Calculated properties

## SrPtSi (P2_13, #198), neutral Si monovacancy, 24-atom cell
PBE results
mean outward shift of the defect site's first shell of neighbours: 0.007 Å
largest shift of a host atom: 0.191 Å

## ScInN2 (R-3m, #166), neutral N monovacancy, 28-atom cell
PBEsol results
mean outward shift of the defect site's first shell of neighbours: 0.022 Å
largest shift of a host atom: 0.123 Å

## BaSr4O5 (Immm, #71), neutral O monovacancy (site 2 of 3), 30-atom cell
PBEsol results
mean outward shift of the defect site's first shell of neighbours: 0.098 Å
largest shift of a host atom: 0.121 Å

## alpha-SnO, neutral O monovacancy, 32-atom cell
PBE+D3(BJ) results
mean outward shift of the defect site's first shell of neighbours: -0.044 Å
largest shift of a host atom: 0.046 Å

## GeBi2Te4 (R-3m, #166), neutral Bi monovacancy, 28-atom cell
rVV10 results
mean outward shift of the defect site's first shell of neighbours: -0.040 Å
largest shift of a host atom: 0.275 Å

## InAlN2 (Cm, #8), neutral N monovacancy (site 1 of 6), 36-atom cell
PBEsol results
mean outward shift of the defect site's first shell of neighbours: 0.033 Å
largest shift of a host atom: 0.625 Å

## TiMoC2 (R-3m, #166), neutral C monovacancy, 28-atom cell
r2SCAN results
mean outward shift of the defect site's first shell of neighbours: 0.122 Å
largest shift of a host atom: 0.133 Å

## Pb3CdSSe3 (R3m, #160), neutral Pb on the S site, 32-atom cell
r2SCAN results
mean outward shift of the defect site's first shell of neighbours: 0.086 Å
largest shift of a host atom: 0.143 Å